DFT results

## CO on AlN(0001) terminated by a 3:1 mix of OH and H2O on the top Al atoms, intact molecule, surface coverage 1.00 nm^-2
HSE06-D3//r²SCAN+rVV10 results
remark: not checked against measurements; the slab has an unscreened polarization field; the surface is metastable, as it has a lower form
adsorption energy, defined as E(adsorbate/surface) − E(surface) − E(free adsorbate): -0.18 eV

## Ti(0001) with 0.8×10¹⁴ cm⁻² I adsorbed on the terrace, etch step *Ti + *I → TiI(g) (the Ti is an adatom, and takes I from the terrace), 1.19 nm² surface cell
rev-vdW-DF2//r²SCAN+rVV10 results
remark: not checked against measurements; its electronic state is in doubt; r2SCAN+rVV10's magnetism here may be an artefact
energy change of the surface reaction up to the adsorbed products, without desorption: -0.10 eV

## GaSb (space group F-43m), antimony recoil atom, individual trajectory, 144-atom cell, T = 0 K, struck atom bound to 4 Ga atoms and given 8.29 eV of kinetic energy, directed about 3° from [-1-1-1] and 3° from the direction of a bonding partner, Ga atom 2.6 Å forward along the recoil axis at a lateral offset of 0.1 Å
PBEsol on r²SCAN geometries results
remark: not checked against measurements
stored defect energy after relaxation: 3.18 eV

## clean (001)-oriented slab of monoclinic WO3, etch step *W + *OH + HF(g) → *W-F + H2O(g) (HF turning OH into H2O; once the site has reacted with 1 HF), 1.08 nm² surface cell
r²SCAN+rVV10 results
Bader charge of the reacting O atom at the transition state: -1.20 e
Bader charge of the reacting F atom at the transition state: -0.74 e
Bader charge of the reacting H atom at the transition state: 0.70 e

## γ-InSe (R3m) doped with As on 2% of the Se sites (3.4×10²⁰ cm⁻³), bulk layered crystal, periodic array of neutral dopants, site beside 3 In (in its layer's lower half, along z), at the undoped r2SCAN+rVV10 lattice, site symmetry 3m
r²SCAN on r²SCAN+rVV10 geometries results
remark: not checked against measurements; another form is close in energy, and other methods may prefer it
Δ(EV − EF) due to SOC for the undoped host with rigid bands at the same hole concentration p: 0.012 eV

## single H adatom on the Zr(0001) surface
PBEsol results
adatom–Zr bond length (shortest) at the most stable site: 2.10 Å
vertical adatom height in the most favourable adsorption site, referenced to the clean surface's outermost atom: 1.14 Å
magnitude of the adatom's Hirshfeld magnetic moment (spin only) at the lowest-energy site: 0.00 μ_B
ΔE(hcp − fcc): -0.063 eV

## an interstitial O2 molecule in amorphous In-Ga-Zn oxide (In:Ga:Zn = 2:1:2)
HISS results
remark: a learned potential made the glass; not checked against measurements; it may sooner change its charge at most sites; a lower hop is often missed; one hop doesn't show how mobile it is; the sites that gave a value needn't be typical
std. dev. among sites neighboring voids of the lowest single-hop Ea for O2 migration (charge 0): 0.75 eV

## aqueous Si–Si bond cleavage in SiH(SiH3)F-SiH3 (a cluster model of silicon) by H2O with the assistance of NH3, associative pathway, 3 additional explicit waters, etchant concentration 1 mol/L
r²SCAN-D4/SMD//B3LYP-D4 results
remark: this method missed its lab check
ΔGRC relative to isolated reactants (T = 25 °C): 21.7 kJ/mol
Gibbs free energy difference ΔG at 25 °C of transition state 1 (Si-O formation accompanied by H transfer) with respect to the sum of the isolated reactants: 17.5 kJ/mol
Gibbs free energy of the intermediate (adduct) relative to the separated reactants at 25 °C: 15.5 kJ/mol
G(TS2) − G(separated reactants) for Si–Si cleavage with H transfer at 25 °C: 47.2 kJ/mol
ΔG of the product complex vs. separated reactants (25 °C): -89.1 kJ/mol

## polar orthorhombic (Pca21) HfO2 with N on 3.12% of the anion sites and H on 3.12% of the anion sites, stress-free, Hf32O60N2H2 cell, single domain, axis 1 the long one and 3 along the polarization as counted from fluorite
PBEsol results
remark: not checked against measurements
second-order elastic constant C44: 85 GPa
second-order elastic constant C55: 89 GPa
second-order elastic constant C66: 127 GPa

## bare β-Ga2O3 (010) surface, Ti atom (in Cl3Ti; bonded to 3 Cl, and to 2 O of the surface) of the adsorbed product of the step TiCl4 → TiCl3* + Cl*, at a coverage of 0.73/nm²
HSE06 ΔSCF on r²SCAN+rVV10 geometries results
remark: its lab check passed, but had no case like this; the surface is metastable, as it has a lower form; its calibration, in a metal, may not carry over; the product may have lower forms; less sure, as electrons probably drifted into a level that the hole pulls down; less sure for a transition metal in a compound
Ti 2p3/2 core-level binding energy (CLBE, from the surface's pre-adsorption vacuum level, aligned to one measured peak): 463.97 eV

## the transition state of the gas-phase silylation IrCl3 + SiH2Cl2 → Ir(SiHCl2)Cl2 + HCl, triplet path, step 2 of 2
ωB97X-D3(BJ) results
d(H–Cl) for the bond formed by the reaction: 1.68 Å
bond order (Mayer) of the H–Cl bond formed on going from reactants to products: 0.36

## m-HfO2, complex of substitutional Zr on the Hf site and a Cu interstitial defect, charge +2, spin 1/2, about C1 symmetry, nucleus: O with 1 Cu at 1.91 Å, 2 Hf at 2.15 to 2.18 Å and 1 Zr at 2.23 Å, 1.91 Å from the atom with the most spin
PBEsol on HSE06 geometries results
remark: the sign means little, as η is near 1
¹⁷O nuclear quadrupole coupling e²Qq/h: -3.66 MHz